Crystal & Space group & Case & Method & Distance between the Si-Si neighbours that the load stretches most (at 22.8% shear strain) [Å] & Distance between the Si-Si neighbours that the load stretches most (at 24.5% shear strain) [Å] \\
\hline
TaSi2 & P6222 & C40 structure, in shear on (0001) along [-12-10], other stresses relaxed & DFT-r2SCAN & 2.673 & 2.645 \\